r2SCAN+rVV10 predicts that CsCe2CuTe4 (Cmcm) has an atomic volume of 35.3 Å³/atom.

r2SCAN meta-GGA gives rhombohedral Ti₆GeN (#166) an avg. Im ε_inter for λ from 800 to 2500 nm of 31.

r2SCAN meta-GGA predicts that orthorhombic GaMoB (#63) has an abs. cross section per particle volume (small sphere in water, 400–700 nm) of 6.4 μm²/μm³ and an abs. cross section per particle volume (small sphere in water, 700–1350 nm) of 4.8 μm²/μm³.

r2SCAN meta-GGA predicts that orthorhombic Ag₄LaCa (#44) has a n(La 5d) per atom summed over filled states of 2.4, a lanthanum 5d band centre (filled states only, Fermi level at zero) of -2.12 eV, a n(La 4f) per atom summed over filled states of 0.1, a lanthanum 4f band centre (filled states only, Fermi level at zero) of -1.96 eV, a n(Ag 4d) per atom summed over filled states of 9.8 and a silver 4d band centre (filled states only, Fermi level at zero) of -5.09 eV.

r2SCAN meta-GGA gives orthorhombic Mn₅CaP₃ (#63) a calculated electronic band gap of 0.00 eV.

r2SCAN meta-GGA predicts that tetragonal Pt₃Co₂ (#139) has an interband part of Im ε(ω) at a photon energy of 0.5 eV of 72, an interband part of Im ε(ω) at a photon energy of 0.75 eV of 53, an interband part of Im ε(ω) at a photon energy of 1 eV of 46, an interband part of Im ε(ω) at a photon energy of 1.25 eV of 38, an interband part of Im ε(ω) at a photon energy of 1.5 eV of 36 and an interband part of Im ε(ω) at a photon energy of 2 eV of 25.

r2SCAN+U predicts that hexagonal Co₁₂CaO₁₉ (#194) has a mean atoms-in-molecules (AIM) charge on Ca of 1.65 e, a mean atoms-in-molecules (AIM) charge on Co of 1.53 e and a mean atoms-in-molecules (AIM) charge on O of -1.05 e.

r2SCAN meta-GGA gives cubic Sc₄As₃Se (#221) an incompressibility of 93 GPa.

r2SCAN+U predicts that Ba3HfV2O9 (C2) has a Curie–Weiss θ of 23 K.

r2SCAN meta-GGA predicts that melilite-type Be₂Pr₂GeO₇ has a mean atoms-in-molecules (AIM) charge on Pr of 2.26 e, a mean atoms-in-molecules (AIM) charge on Be of 1.76 e, a mean atoms-in-molecules (AIM) charge on Ge of 2.47 e and a mean atoms-in-molecules (AIM) charge on O of -1.50 e.

r2SCAN+rVV10 gives C10H5BrO3 (P-1) an elastic shear modulus of 5.4 GPa, a Young's modulus of elasticity of 14.4 GPa, a ν of 0.34, a theoretical density of 2.06 g cm⁻³, a bulk modulus B of 13.9 GPa and an elastic anisotropy (universal index) of 10.

r2SCAN meta-GGA predicts that cubic Gd₂BaO₄ (#227) has a mean Bader atomic volume of barium of 28.4 Å^3, a mean Bader atomic volume of gadolinium of 15.3 Å^3 and a mean Bader atomic volume of oxygen of 17.3 Å^3.

r2SCAN+rVV10 gives orthorhombic BiEuSr₂Na₃As₂ (#38) a magnetic moment on the europium atom of 6.94 μB and a magnetic moment on the arsenic atom of -0.03 μB.

r2SCAN+U predicts that orthorhombic VK₂RbF₅ (#71) has an electron DOS effective mass of 0.58 m_0, an effective density of states at the conduction band edge at room temperature of 1.1e+19 per cm³, an energy separation to the next conduction band of the same spin of 1.82 eV, a hole density-of-states effective mass of 39 m_0, a Nv at room temperature of 6e+21 per cm³ and a ΔE to next VB (same spin) of 0.02 eV.

r2SCAN+rVV10 predicts that monoclinic Zn₂CdCs₂S₄ (#12) has an electron DOS effective mass of 0.27 m_0, an effective density of states at the conduction band edge at room temperature of 3.6e+18 per cm³, an energy of the next conduction band above the lowest one of 0.60 eV, a hole mass of 1.1 m_0, a hole density-of-states effective mass of 3.1 m_0 and a Nv at room temperature of 1.4e+20 per cm³.

r2SCAN+rVV10 gives Ba2RhZnN (P21/m) a dNN(Rh–N) of 1.91 angstrom, a dNN(Rh–Zn) of 2.43 angstrom and a dNN(Ba–N) of 2.70 angstrom.